DFT results

wurtzite GaN (P63mc, No. 186), S_N, lowest formation energy configuration for each q
functional: HSE06
remark: not checked against measurements
relaxation volume at charge +1, Fermi level at the top of the valence band: 12.8 Å^3
relaxation volume (charge state +1, electron reservoir at the CBM): 18.9 Å^3
strain derivative of the defect formation energy, dE_f/dε, for biaxial tension in the (001) plane, q = +1, E_F at the VBM: -261 meV/%
linear coefficient of E_f(ε) for uniaxial stress in the [100] direction, ε > 0 in tension, charge state +1, ε_F at the VBM: -89 meV/%

interstitial C at the coincidence interface of B20 CoSi(001) with bcc Ta(110), one solute atom per 1.15 nm², matched at 6:15 surface cells, rotated by 1°, Ta strained by 2.7% and -3.2%
functional: PBEsol
remark: the same calculation in r2SCAN missed its lab check; an idealized interface, with no sites tried inside the Ta; the interface was relaxed in a higher electronic state; the conductor would break within itself first
Rice-Wang change in work of separation per solute atom, solute on the CoSi fracture surface (negative if embrittling): 2.43 eV

bare β-Si3N4(0001), surface N atom (bonded to 2 Si, and to C of the adsorbate; 0.4 Å below the adsorbate-free surface's top heavy atom) beside intact adsorbed RuCp2, coverage 0.67 per nm²
functional: r2SCAN+rVV10
remark: the surface is metastable, as it has a lower form; partly dissociated, with a bond stretched by over 18%
minimum N–Si bond length: 1.71 Å
longest N–Si bond: 1.72 Å
d(N–C_ads): 1.45 Å

thiophene adsorbed on amorphous SiO2 with 4.1 Si-CH3 per nm², molecularly adsorbed at 0.69 per nm²
functional: RPBE-D3//r2SCAN+rVV10
remark: not checked against measurements; one small patch, and a learned potential made the glass
E_ads (negative for stable adsorption): -0.56 eV

single Cu interstitial in densified amorphous SiO2, charge q = +1, average of all cells
functional: r2SCAN
remark: the glass is a bond-switching model
Bader charge of Cu at the start of migration: 0.74 e
M_tot (initial state of migration): 0 μ_B
distance from Cu to its nearest atom at the start of migration: 1.91 Å
E_strain(IS) of the amorphous host, migration: 0.53 eV

wurtzite AlN with Sb on 25% of the cation sites, stress-free, one quasi-random Al36Sb12N48 cell
functional: HSE06
remark: not checked against measurements
cell length a: 3.250 Å
c lattice parameter: 5.159 Å

elementary step CH3C(C)C(CH3)CO* + O* → CH2C(C)C(CH3)CO* + OH* on Ru(10-15)
functional: harmonic transition-state theory on r2SCAN+rVV10//rev-vdW-DF2
remark: the same calculation in rev-vdW-DF2 missed its lab check on barriers
log10 of the forward rate coefficient in s⁻¹ per surface site at 200 °C, for unit coverages of the reactants: 0.3
log10 of the forward rate coefficient in s⁻¹ per surface site at 300 °C, for unit coverages of the reactants: 2.4
log10 of the forward rate coefficient in s⁻¹ per surface site at 400 °C, for unit coverages of the reactants: 3.9
common logarithm of the rate constant of the back reaction in s⁻¹ per site, at 300 °C and unit coverages: 0.6

MoSi2, step along [1-11] on the (110) surface, C11b structure, unreconstructed, one layer high, from the vicinal (3 2 -1) surface with terraces 9.8 Å wide, lowest-energy edge termination in PBEsol at midway chemical potentials, whose least coordinated atom is Si with 5 neighbours, stoichiometric
functional: RPBE on rescaled PBEsol geometries
remark: such dipoles came out smaller than the few measured ones
dipole moment per step-edge period μ_step (positive for a work function decrease): -0.188 D

sublimation 1/2 In2(dmap)2(Me)4(s) → InC7H18NO(g), type: molecular crystal, space group: P21/c, Z (primitive): 4, model: ordered (actual crystal disordered)
functional: rev-vdW-DF2
remark: this method missed its lab check on differences between like compounds; this functional's sublimation energies depend on the pseudopotentials
ΔE_sub (static, no vibrations): 129.9 kJ mol⁻¹
estimated sublimation enthalpy ΔH_sub at 298 K (static ΔE_sub − 2RT): 124.9 kJ mol⁻¹

yttrium-doped wurtzite Al0.67Sc0.33N (16.7% of cation sites), (0001) film, -1% biaxial strain, one Al24Sc16Y8N48 SQS, single-domain
functional: r2SCAN+rVV10
remark: not checked against measurements
C11: 258 GPa
C12: 153 GPa
C13: 132 GPa
C33: 182 GPa
C44: 87 GPa

α-Ge, S_Ge-H_i pair, at the measured lattice, charge +1, atom: Ge with 1 S at 2.39 Å and 3 Ge at 2.43 to 2.47 Å, 2.4 Å from the defect
functional: PBEsol ΔSCF on r2SCAN geometries
remark: such values missed their lab check; one k-point can split like atoms by about 0.3 eV; less sure, as charge may have moved towards the hole
Ge 2p core-electron binding energy shift (ΔCEBE) relative to the pristine lattice: 0.60 eV

reaction Ti(N(CH3)2)2(NH2)Cl2* → Ti(N(CH3)2)2(NH)Cl2* + H* on N/Ti-terminated TiN(100)
functional: harmonic transition-state theory on optB88-vdW//rev-vdW-DF2
remark: the same calculation in rev-vdW-DF2 missed its lab check on barriers
log10 k_f(200 °C) in s⁻¹: 1.3
log10 k_f(300 °C) in s⁻¹: 3.3
log10 k_f(400 °C) in s⁻¹: 4.7
common logarithm of the rate constant of the back reaction in s⁻¹ per site, at 300 °C and unit coverages: 5.8